Simulation summary

## OH-terminated anatase TiO2(001) (4.7 terminal OH nm⁻²), surface Ti atom (bonded to 5 O, and to N of the adsorbate; 1.5 Å below the adsorbate-free surface's top heavy atom) beside intact adsorbed pyridine, at a coverage of 0.78/nm²
PBEsol ΔSCF on r2SCAN+rVV10 geometries results
remark: the real surface's full reconstruction is left out; less sure for a transition metal in a compound
Ti 2p3/2 binding energy shift relative to the substrate peak: -0.05 eV